DFT results

Within DFT (r2SCAN), a Zn atom (bonded to 3 O; 3.65 Å from the defect) at interstitial H (charge +1; as a hydroxyl; nearest metals In at 2.6 Å, Zn at 2.7 Å, In at 2.7 Å, In at 2.7 Å and In at 2.8 Å) in amorphous 2:1:2 indium-gallium-zinc oxide (remark: such values missed their lab check; a learned potential made the glass) is found to have a nuclear quadrupole coupling constant C_Q of ⁶⁷Zn of 55.1 MHz and a η$_Q$ of 0.16.
Within DFT (r2SCAN), a Zn atom (bonded to 5 O; to 4 O without the defect; 3.25 Å from the defect) at an O vacancy holding one H (charge -1; as H on metal; the missing O was bonded to 1 In and 2 Ga; nearest metals Ga at 1.5 Å, Zn at 1.6 Å, Zn at 2.3 Å, Ga at 2.5 Å and Ga at 3.0 Å) in InGaZnO$_4$ in the amorphous phase (remark: such values missed their lab check; a learned potential made the glass; metals trap two of the electrons, and in HSE06 such forms are almost never as stable as charge +1) is found to have a nuclear quadrupole coupling constant C_Q of ⁶⁷Zn of 15.6 MHz and a η$_Q$ of 0.84.
A Zn atom (bonded to 5 O; 3.95 Å from the defect) at interstitial H (charge -1; as H on metal; nearest metals Ga at 1.7 Å, Ga at 1.7 Å, Ga at 2.8 Å, Ga at 3.1 Å and Zn at 3.3 Å) in amorphous 2:1:1 indium-gallium-zinc oxide was studied in LAK on r2SCAN geometries (remark: such values missed their lab check; a learned potential made the glass; usually not the lowest form at this charge), where its nuclear quadrupole coupling constant C_Q of ⁶⁷Zn equals 21.1 MHz.
A Zn atom (bonded to 3 O and 1 H; to 4 O without the defect; 1.69 Å from the defect) at an O vacancy holding one H (charge -1; as H on metal; the missing O was bonded to 4 Zn; nearest metals Zn at 1.6 Å, Zn at 1.8 Å, Zn at 1.9 Å, Zn at 2.1 Å and Zn at 2.9 Å) in a-GaZnO (Ga:Zn = 1:2) was studied in LAK on r2SCAN geometries (remark: such values missed their lab check; a learned potential made the glass; it may ionize in a larger cell; metals trap two of the electrons, and in HSE06 such forms are almost never as stable as charge +1), where its nuclear quadrupole coupling constant C_Q of ⁶⁷Zn equals 20.0 MHz.
Within LAK on r2SCAN geometries, a Zn atom (bonded to 5 O; to 4 O without the defect; 2.59 Å from the defect) at interstitial H (charge -1; as a hydroxyl; nearest metals Zn at 2.3 Å, Zn at 2.6 Å, Zn at 2.6 Å, Zn at 2.6 Å and Zn at 2.7 Å) in a-InZnO (In:Zn = 1:2) (remark: such values missed their lab check; a learned potential made the glass; it may ionize in a larger cell; metals trap two of the electrons, and in HSE06 such forms are almost never as stable as charge +1) is found to have a nuclear quadrupole coupling constant C_Q of ⁶⁷Zn of -21.2 MHz.
A Zn atom (neighbours O at 1.93, 2.04 and 2.08 Å; H at 1.58 Å; nearest metal Ga at 2.92 Å; 1.58 Å from the defect) at an O vacancy holding one H (charge -1; as H on metal; the missing O was bonded to 2 Ga and 1 Zn; nearest metals Zn at 1.9 Å, Ga at 2.0 Å, Ga at 2.7 Å, Ga at 3.2 Å and In at 3.4 Å) in amorphous 1:3:2 indium-gallium-zinc oxide was studied in LAK on r2SCAN geometries (remark: such values missed their lab check; a learned potential made the glass; metals trap two of the electrons, and in HSE06 such forms are almost never as stable as charge +1), where its nuclear quadrupole coupling constant C_Q of ⁶⁷Zn equals 27.1 MHz and its η$_Q$ equals 0.73.
A Zn atom (bonded to 4 O; 3.57 Å from the defect) at an O vacancy (charge 0; the missing O was bonded to 1 In and 3 Zn; nearest metals Zn at 1.6 Å, Zn at 1.7 Å, In at 2.2 Å, Zn at 2.6 Å and Zn at 3.1 Å) in a-InZnO (In:Zn = 1:5) was studied in LAK on r2SCAN geometries (remark: such values missed their lab check; a learned potential made the glass; the sign means little, as η is near 1), where its nuclear quadrupole coupling constant C_Q of ⁶⁷Zn equals -16.0 MHz.
A Zn atom (bonded to 4 O; 2.42 Å from the defect) at interstitial H (charge +1; as a hydroxyl; nearest metals Zn at 2.4 Å, In at 2.7 Å, In at 2.7 Å, Zn at 2.8 Å and In at 2.9 Å) in a-InZnO (In:Zn = 2:1) was studied in HSE06 on r2SCAN geometries (remark: such values missed their lab check; a learned potential made the glass; includes a lasting rearrangement of the glass; the sign means little, as η is near 1), where its nuclear quadrupole coupling constant C_Q of ⁶⁷Zn equals 21.3 MHz.
Within HSE06 on r2SCAN geometries, a Zn atom (bonded to 4 O at 1.91 to 2.02 Å) (the higher in coupling of 2 such) in amorphous 1:3:6 indium-gallium-zinc oxide (quenched, defect-free, sample ID 1) (remark: such values missed their lab check; a learned potential made the glass; the sign means little, as η is near 1) is found to have a nuclear quadrupole coupling constant C_Q of ⁶⁷Zn of 17.1 MHz.
A Zn atom (bonded to 3 O; 3.89 Å from the defect) at an O vacancy (charge +2; the missing O was bonded to 4 Zn; nearest metals Zn at 1.9 Å, Zn at 2.4 Å, Zn at 2.7 Å, Zn at 2.8 Å and Ga at 3.1 Å) in a-GaZnO (Ga:Zn = 1:5) was studied in DFT (r2SCAN) (remark: such values missed their lab check; a learned potential made the glass; includes a lasting rearrangement of the glass), where its nuclear quadrupole coupling constant C_Q of ⁶⁷Zn equals 52.7 MHz and its η$_Q$ equals 0.45.
A Zn atom (bonded to 4 O; 3.83 Å from the defect) at an O vacancy holding one H (charge +1; as H on metal; the missing O was bonded to 1 Ga and 2 Zn; nearest metals Ga at 1.7 Å, Zn at 1.9 Å, Zn at 2.9 Å, Ga at 3.4 Å and Zn at 3.4 Å) in amorphous 1:1:4 indium-gallium-zinc oxide was studied in LAK on r2SCAN geometries (remark: such values missed their lab check; a learned potential made the glass), where its nuclear quadrupole coupling constant C_Q of ⁶⁷Zn equals 18.8 MHz.
A Zn atom (bonded to 5 O at 1.95 to 2.27 Å) in amorphous In-Zn oxide (In:Zn = 1:1) (defect-free, quenched sample 3) was studied in HSE06 on r2SCAN geometries (remark: such values missed their lab check; a learned potential made the glass; the sign means little, as η is near 1), where its nuclear quadrupole coupling constant C_Q of ⁶⁷Zn equals 19.5 MHz.